| Crystal | Symmetry | System | Method | Remark | Result | experiment |
|---|---|---|---|---|---|---|
| SrLaPt₂P₂ (strontium lanthanum platinum phosphide) | P6̄m2, hexagonal | - | r2SCAN meta-GGA | - | formation energy -1.4 eV per atom | - |
| Ba₈Sr₈PbTi₁₅O₄₈ | Imm2, orthorhombic | - | r2SCANh | - | volume 13 Å³ per atom | - |
| Ti₃SnO₈ (titanium tin oxide) | P2, monoclinic | - | G0W0 from r2SCAN | - | calculated band gap by G0W0 4.19 eV | - |
| Zr-Zn compound ZrZn₃ | P6₃/mmc, hexagonal | (0001) surface plane, slab: large | RPBE | - | adsorption energy of H by RPBE -0.34 eV | - |
| Zr₂Ge (zirconium germanide) | I4/mcm, tetragonal | (112) surface plane | r2SCAN meta-GGA | - | surface energy 2.0 J/m² | - |
| Hf-Cu-Ga compound Hf₂CuGa₃ | Cm, monoclinic | - | r2SCAN meta-GGA | - | mean energy of a set of vacancies 1.40 eV | - |
| La₂Ti₃O₉ (lanthanum titanium oxide) | C2/m, monoclinic | (311̄) surface plane | r2SCAN+rVV10 | from the mean of two faces 1.8 eV apart; a learned potential puts a cut that couldn't be used 0.09 J/m² lower; the crystal distorts in a learned potential | semilocal electron affinity 3.25 eV; semilocal ionisation energy 5.74 eV | - |
| Ba₂V₂O₅ (barium vanadium oxide) | P4/mmm, tetragonal | - | r2SCAN meta-GGA | - | bulk modulus 127 GPa | - |
| wolfram | - | - | r2SCAN meta-GGA | - | density 19.19 g/cm³; energy above competing phases -1 meV/atom; cohesive energy 7.97 eV/atom; states at Fermi level 0.38 per eV per atom | density 19.3 g/cm³ (cubic), cohesive energy 8.8 eV per atom (sublimation energy) |
| Cs2GeI4 | I4/mmm | neutral Ge vacancy | r2SCAN+rVV10 | - | change of the net moment by a vacancy 0.00 μB | - |
| Mn-Pd-Sn compound Mn₂Pd₇Sn₃ | P3̄m1, trigonal | (011̄4) surface plane | r2SCAN meta-GGA | - | surface energy 1.2 J/m² | - |
| SnB2O3F2 | P31m | - | r2SCAN+rVV10 | - | bulk modulus 75 GPa | - |